First-principles data

rigid-ion Morse (force field) run on GeO8Si3 [C2/m, No. 12] finished: volume = 8.6 Å³/atom
optB86b-vdW run on ClNi3PY2 [R3m, No. 160], under uniaxial strain of +2% in the [0001] direction finished: density of states within about 0.2 eV of the Fermi level = 0.503 states/eV per atom
PBE run on Fe2OS [C2/m, No. 12] finished: density of states within about 0.4 eV of the Fermi level = 0.474 states/eV per atom, largest spin moment on one atom = 2.971 μB
PBE+D3(BJ) run on Re2S4Se3TeW2 [Pm, No. 6], under an applied pressure of 1 GPa finished: volume = 18.6 Å³/atom
revPBE+D3(BJ) run on Ga2SSe, freestanding sheet (remark: doubtful) finished: electron affinity = 3.72 eV
SevenNet-0 (machine-learned potential) run on C, sheet, +1.2% biaxial strain in its plane (remark: without LO-TO splitting) finished: highest zone-center phonon = 1330 cm-1
PBE run on hcp Cu [P63/mmc, No. 194], +2.4% (11-20) biaxial strain (remark: doubtful) finished: energy relative to the unstrained cell = 9.100 meV/atom
PBEsol run on HfO6Pb2Sn [Pmm2, No. 25] finished: volume = 13.9 Å³/atom
PET-OMAD-S (machine-learned potential) run on WSSe, sheet finished: lowest optical phonon at the zone centre (negative if imaginary) = 196.2 cm⁻¹
vdW-DF2 run on Co2Fe3Pt [P-3m1, No. 164] finished: density of states within about 0.2 eV of the Fermi level = 1.089 states/eV per atom, spin polarisation near the Fermi level = -75.68 %, largest spin moment on one atom = 2.870 μB
PET-OMAD-S+D3(BJ) (machine-learned potential) run on Br6Cs5Rb [P2/m, No. 10] finished: volume = 34.9 Å³/atom
PBE run on MgO2Zn [P-4m2, No. 115], -0.8% (110) biaxial strain finished: strain normal to the (110) plane = 1.110 %